## low-density amorphous InGaZnO4 (4.75 g/cm³), O atom (bonded to 2 In, 1 Ga and 1 Zn; 3.41 Å from the defect) at an O vacancy holding one H (charge -1; as H on metal; the missing O was bonded to 1 In, 1 Ga and 1 Zn; nearest metals Zn at 1.6 Å, Ga at 2.0 Å, In at 2.5 Å, Ga at 3.2 Å and Zn at 3.7 Å)
LAK on r2SCAN geometries results
remark: such values missed their lab check; a learned potential made the glass; metals trap two of the electrons, and in HSE06 such forms are almost never as stable as charge +1
¹⁷O C_Q: -2.92 MHz